methylated amorphous SiO2 with 2.8 × 10¹⁴ Si-CH3/cm² and 1.4 × 10¹⁴ OH/cm² (SiOCH model), reaction Ru(acac)2(CO)2 → Ru(acac)2(CO)* + CO (Ru(acac)2(CO)2 = bis(acetylacetonato)dicarbonylruthenium), 1.45 nm² cell, gas at 10 Pa / transition-state theory on r2SCAN+rVV10 (remark: this method missed its lab check on sticking probabilities; one patch of a glass that a learned potential made; the slab may have a lower form; with estimated vibrations) / log10 of the frequency factor for reaction of the adsorbed molecule in s⁻¹ at 250 °C 12.7 / base-10 logarithm of the unimolecular rate constant from the adsorbed state in s⁻¹ at 250 °C -5.1
hydroxylated wurtzite ZnO(10-10), with 3.0 terminal OH, 3.0 bridging OH and 3.0 H2O per nm², reaction O-H* + ZrCl4 → O-ZrCl3* + HCl (first ligand exchange), 1.34 nm² cell / rev-vdW-DF2//r2SCAN+rVV10 (remark: r2SCAN+rVV10 missed its lab check on barriers; other bonds change too; the saddle may be that of another motion) / ΔE‡ (from the adsorbed state) 1.13 eV / TS energy vs. separated reactants -0.67 eV / reverse activation energy from the adsorbed products 0.06 eV
unsupported (011) nanosheet comprising 8 cationic layers of orthorhombic Pca21-HfO2, polar axis c, with 2 × (F⁻ added on the positive face and O replaced by F on the negative face) per 37 Å² cell / r2SCAN on r2SCAN+rVV10 geometries (remark: not checked against measurements; it may have no barrier to the lower form; only metastable) / ΔE_vac (P+ surface minus P− surface) 0.35 eV
gaseous Ni(CO)2(NH3), name: amminedicarbonylnickel / binary-encounter-Bethe (BEB) theory on Hartree-Fock orbitals with an ωB97M-V threshold (remark: not checked against measurements; its ionization threshold is unsure; Hartree-Fock's electronic state may differ from DFT's) / total electron-impact ionization cross section Q_ion(8 eV) 0.105 Å² / total electron-impact ionization cross section Q_ion(10 eV) 0.309 Å² / total electron-impact ionization cross section Q_ion(12 eV) 0.638 Å² / total electron-impact ionization cross section Q_ion(15 eV) 1.23 Å² / total electron-impact ionization cross section Q_ion(20 eV) 2.85 Å² / total electron-impact ionization cross section Q_ion(30 eV) 6.27 Å²
clean C54-TiSi2(001), reaction Ru(tmm)(CO)3 → Ru(tmm)(CO)2* + CO* (Ru(tmm)(CO)3 = tricarbonyl(trimethylenemethane)ruthenium) at a full inhibitor layer of 3-hexyne (bound by hexyne → C6H9* + H*; 2.6 per nm²), less one molecule per cell,, 1.57 nm² cell / r2SCAN+rVV10 (remark: the slab has a lower form) / partial charge of the reacting Ru atom at the transition state from Bader analysis 0.60 e / partial charge of the reacting C atom at the transition state from Bader analysis -1.20 e
WF6 on θ = 0.5 ML O (threefold hollows, 2×1) on W(110), coverage 0.88 per nm², intact / r2SCAN+rVV10 / surface deformation energy 0.50 eV / deformation energy of the adsorbate 2.84 eV / ΔE_int of the deformed adsorbate and slab -3.99 eV / non-local dispersion part of the adsorption energy -0.53 eV
TaO2 + I⁻ channel of DEA to gaseous TaO2I / r2SCAN-D4//ωB97X-D3(BJ) (remark: not checked against measurements) / thermochemical threshold at 0 K 0.19 eV
GaP (space group F-43m), Ge on Ga's site at the coherent twin boundary on (111), a rotation twin, charge +1, relative to its site in the bulk on the polar fault's lower-energy side / PBEsol on rescaled r2SCAN geometries (VASP) (remark: not checked against measurements; uncertain by about 0.005 eV from the potential step across the fault) / E_site (hexagonal stacking, 1.2 Å from the fault midplane toward the anion face) 0.000 eV / site energy at 2.0 Å from the fault center toward the cation face (cubic stacking) -0.005 eV
hydroxylated α-Al2O3(0001) surface (15.3 bridging OH nm⁻²), reaction O-AlMe2* + H2O2 → O-AlMe(OMe)* + H2O (oxidant's insertion; following O-H* + AlMe3 → O-AlMe2* + CH4; the grafted Al is bonded to one O and one OH of the surface), 1.37 nm² cell / RPBE//r2SCAN+rVV10 (remark: not checked against measurements) / binding energy before reaction (negative if bound) 0.07 eV / E(separated products) − E(separated reactants) -3.63 eV / reaction energy at the most stable site found, from separated reactants to separated products -3.84 eV / reaction energy excluding product desorption (separated reactants to adsorbed products) -3.93 eV / product desorption energy 0.30 eV
organosilicate glass (SiCOH) with one methyl group to each Si (modelled as Si22C22O33H66), reaction Si-CH3 + H2O → Si-OH + CH4 of one molecule with one Si-CH3 bond, at one 1.83 Å bond picked for a low product, with the attacked Si bonded to 3 O and 1 C, and the leaving C to 3 H and 1 Si at angles of 108°, 111° and 113° to the bond / r2SCAN+rVV10 (remark: barely checked against measurements; the glass is a bond-switching model; probably about 0.2 eV too low, to judge by coupled cluster on molecules) / barrier height ΔE‡ relative to the infinitely separated molecule and glass 1.86 eV / E_act with respect to the molecule's most favorable state next to the bond 2.01 eV
Ca/W co-substituted Pca2₁ Hf0.5Zr0.5O2 (Ca on 6.25% of cation sites, W on 6.25% of cation sites), stress-free, one quasi-random Hf14Zr14Ca2W2O64 cell, single domain, axis 1 the long one and 3 along the polarization as counted from fluorite / PBEsol (remark: not checked against measurements) / piezoelectric coefficient d33 -2.4 pm/V / piezoelectric coefficient d31 -3.9 pm/V / piezoelectric coefficient d32 -2.1 pm/V / piezoelectric coefficient d15 -3.2 pm/V / piezoelectric coefficient d24 9.0 pm/V / d33,f with in-plane substrate clamping, along c -4.28 pm/V
H/Pt(111) with 15.0 H atoms nm⁻² adsorbed on the originally clean surface, 0.80 nm² cell / RPBE//r2SCAN+rVV10 (remark: a rebuilt layer, which a real surface needn't reach; r2SCAN+rVV10 missed its lab check on level shifts; r2SCAN+rVV10's magnetism here may be an artefact) / work function (WF) 4.86 eV / ΔWF vs. unmodified surface -0.64 eV